Simulation summary

Formula; Method; Remark; Reaction energy with each species adsorbed separately [eV]
reaction RuO(EtCp)* → RuO* + (EtCp)* on Ru(10-15); optB88-vdW//rev-vdW-DF2; this method puts whole depositions too far uphill; -0.49